Computed values

Crystal  Space group  Method  Remark  Calculated bandgap [eV]
HfZr2Se6  P-3m1  r2SCAN+rVV10  -  0.63
Rb2V3MoF12  R-3m  HSE06  -  0.00
HgFeO3  P21/m  HSE06  -  0.10
BaSm2ZnO5  Pnma  HSE06  4f levels left out  4.55